Computed values

Sn2Se3 (R-3c), (0001) facet, film thickness 6.5 Å | HSEsol | theoretical smallest direct gap 1.211 eV
ScPd2Ni (P4/mmm), neutral palladium antisite on the scandium site, calculated in a cell of 32 atoms | LDA (remark: doubtful) | total spin moment ms of the cell 1.451 μB
Mn5PtNi6 (Pmmm), neutral nickel vacancy (next to 8 Mn and 4 Ni), calculated in a cell of 24 atoms | GGA-PBEsol | average nearest-neighbor outward relaxation at the defect site -0.024 Å | maximum host-atom displacement Δr_max 0.099 Å
Sc4ZrRu5 (P4/mmm) | r²SCAN | enthalpy of formation -0.63 eV atom⁻¹
NbVMo6 (P4/mmm), Ti substituting for Mo (site 2 of 3), 1 in 24 | OFR2 | density of states within about 0.4 eV of the Fermi energy 0.599 states/eV per atom
CdZn3Te4 (R3m), (11-20) surface, 6.5 Å film | GGA-PBEsol | electron affinity 3.73 eV
ScRhAs (P-62m), (10-10) surface, 22.7 Å film | GGA-PBEsol | γ_surf 1.79 J/m2
Ga2Al2P3Sb (P3m1), neutral aluminum antisite on the antimony site, calculated in a cell of 32 atoms | r2SCAN+D4 (remark: doubtful) | total spin moment ms of the cell 0.222 μB | largest on-site spin moment 0.038 μB
Ba2ZnAl7 (P-4m2) | SCAN+rVV10 | density of states within about 0.4 eV of the Fermi energy 0.288 states/eV per atom
monoclinic MgWO4, manganese dopant on a magnesium site, 1 of 4 replaced | r2SCAN+rVV10 (remark: doubtful: differences from other cells or methods may come from unequal k-meshes, smearings or other settings) | largest on-site spin moment 4.233 μB
In5GaP4Sb2 (C222), neutral Sb-on-P antisite, 24-atom cell | HSE | theoretical largest gap near EF 0.699 eV | theoretical occupied-unoccupied gap 0.699 eV
V4NiGa (Cmmm), (010) facet, film thickness 6.2 Å | LDA | density of states within about 0.2 eV of the Fermi energy 1.572 states/eV per atom
marcasite-type NiSe2 (Pnnm), (100) surface, 7.3 Å film | LDA | density of states within about 0.2 eV of the Fermi energy 0.774 states/eV per atom
Si2C (I41/amd), (110) facet, film thickness 6.9 Å | GGA-PBEsol | workfunction 5.09 eV
NiTi (Pnma) | r²SCAN | density of states within about 0.2 eV of the Fermi energy 0.765 states/eV per atom
TiTa2Ge2 (P4/mbm) | r²SCAN | cell length a 6.744 Å | c-axis length 3.567 Å | crystallographic density Dx 11.36 g/cm3 | nearest-neighbor distance averaged over all atoms 2.584 Å | shortest interatomic distance 2.550 Å
YZnSbO (P4/nmm) | MACE-MPA-0 (machine-learned potential) | lowest optical-branch frequency at the BZ center (negative for an imaginary mode) 41.50 1/cm
Fe13Ir3 (P4/mmm) | r²SCAN | net magnetic moment μ 2.42 μB per atom
Lu2SnCl2 (P-3m1) | GAM | density of states within about 0.2 eV of the Fermi energy 0.268 states/eV per atom
MgFe6Ge4 (R-3m), (10-11) facet, film thickness 4.2 Å | r²SCAN (remark: doubtful) | γ_surf 1.26 J/m2
Ti4Mo (P21/m), (001) facet, film thickness 8.0 Å | HSE | density of states within about 0.2 eV of the Fermi energy 1.145 states/eV per atom
Pb2CdTe3 (Immm), (001) facet, film thickness 13.2 Å | GGA-PBEsol | γ_surf 0.36 J/m2
K2Li2ThS4 (C2/m), (010) facet, film thickness 4.1 Å | HISS | valence band maximum below the vacuum level 5.69 eV
FeZn2Ga6 (P-62m) | GGA-PBEsol | density of states within about 0.4 eV of the Fermi energy 0.549 states/eV per atom